DFT results

compound  symmetry  theory  remark  largest local moment [μ_B]  magnetization [T]  E(lowest non-FM order) − E(FM) [meV per magnetic atom]
monoclinic Au₂Ti₅Sn₁₇O₄₈  C2, monoclinic  r²SCANh  the magnetic order is undecided  0.42  0.00  -0.1
Rb2FeSi3O9  P-1  r²SCAN+U  the magnetic order is undecided  3.55  0.23  0.0